Task: estimate the HSE06 result for Ca2YSnN (space group P4/mmm).
Answer: calculated band gap 0.0 eV

Task: estimate the HSE06 result for KVBr2F4 (space group C2/m).
Answer: calculated band gap 1.7 eV